At the r2SCAN meta-GGA level, Ta at the Σ5 (001) twist grain boundary in bcc Mo (most stable site, one solute atom per 0.99 nm²) shows a minimum Ta-Mo distance from the solute of 2.71 Å, a Bader charge of the tantalum solute of 0.73 e and a V_Vor(Ta solute) of 17.8 Å³.
At the transition-state theory on rev-vdW-DF2//r2SCAN+rVV10 level, RuO4 adsorbed on a full inhibitor layer of benzotriazole (bound by benzotriazole → C6H5N3*; 1.9 per nm²), less one molecule per cell, on bare Ru(0001) slab (cell footprint 1.57 nm², gas pressure set to 10 Pa) (remark: not checked against measurements; its electronic state is in doubt; with estimated vibrations) shows a lg θeq for molecular adsorption at 250 °C, with no reactions considered of 0.0.
According to ωB97M-V//ωB97X-D3(BJ), the gas-phase silylation MoO2Cl2 + SiH2Cl2 → MoO2(SiHCl2)Cl + HCl (remark: not checked against measurements) has an enthalpy barrier at 298 K with respect to the free reactants on the singlet potential energy surface of 170.2 kJ mol⁻¹.
According to LAK on r2SCAN geometries, an O atom (bonded to 1 In, 1 Ga and 1 Zn at 1.86 to 2.14 Å) in amorphous In-Ga-Zn oxide (In:Ga:Zn = 1:1:4) (defect-free, quenched sample 4) (remark: such values missed their lab check; a learned potential made the glass) has a nuclear quadrupole coupling constant C_Q of ¹⁷O of 4.47 MHz.
At the r2SCAN meta-GGA level, diffusion of the Al vacancy along the coincidence interface of Al3Sc(111) with Ti(0001) (commensurate 1:4 supercell, rotated 0°, with Ti strained -1.6%/-1.6%) (remark: this method missed its lab check; an idealized interface) shows a diffusion barrier along [10-1] of 1.14 eV, a diffusion barrier along [-12-1] of 1.14 eV, a lowest-direction migration energy relative to bulk of 0.08 eV and a migration barrier in the easiest direction minus the bulk's, plus the segregation energy of 0.35 eV.
According to r2SCAN+rVV10 on rescaled rev-vdW-DF2 geometries, Ta in place of one Pt atom 1.0 Å below the Si-terminated PtSi(011) surface (axes b < a < c) (remark: the same calculation in rev-vdW-DF2 missed its lab check on pure metals) has a formation energy of substitutional Ta on the Pt site (referenced to the elemental solids) of 1.60 eV and an energy of segregation from the corresponding site 4.0 Å deep to this site (negative if favorable) of 0.42 eV.
According to LAK on r2SCAN geometries, an O atom (bonded to 1 In, 1 Ga and 1 Zn; 3.54 Å from the defect) at an O vacancy holding one H (charge +1; as H on metal; the missing O was bonded to 2 In and 1 Ga; nearest metals Ga at 1.8 Å, In at 2.2 Å, In at 3.0 Å, Ga at 3.7 Å and Ga at 3.7 Å) in amorphous InGaZnO4 (remark: such values missed their lab check; a learned potential made the glass) has a nuclear quadrupole coupling constant C_Q of ¹⁷O of 5.25 MHz.
At the ωB97M-V//PBE0-D3(BJ) level, the gas-phase reaction WH2Cp2 → WCp2 + H2 (remark: not checked against measurements) shows a ΔH_298K of reaction of 169.7 kJ mol⁻¹.
According to scalar-relativistic r2SCAN, the aluminum–selenium neutral-atom pair in isolation (different orbitals for different spins, lowest state found) (remark: the basis may hold a barely bound electron too tightly) has a net number of unpaired spins at a separation of 0.6 Å of 1.
At the DD-PBE0 on HSE06 geometries level, the (As_Si + C_i) complex in diamond cubic Si (charge 0, spin 1/2, about Cs symmetry, nucleus: Si with 4 Si at 2.35 to 2.36 Å, 3.32 Å from the atom with the most spin, mean of 2 alike) (remark: sensitive to the k-mesh) shows an atomic spin population (Voronoi partitioning) of 0.034 electrons.
At the CCSD(T)//ωB97X-D3(BJ) level, the gas-phase dissociative electron attachment e⁻ + MnBr(CO) → Mn(CO) + Br⁻ (remark: not checked against measurements; spin-contaminated; a ligand is only loosely held, with no true bond) shows a minimum energy thermochemically required for the reaction at 0 K of -0.01 eV.
At the DFT-LDA level, layered hexagonal (held flat) Al0.75Sc0.25N with B on 8.33% of the cation sites (clamped to the wurtzite phase's (0001) plane at -3% biaxial strain, one quasi-random Al32Sc12B4N48 cell) (remark: not checked against measurements) shows a cell parameter a of 3.091 Å and a lattice constant c of 4.666 Å.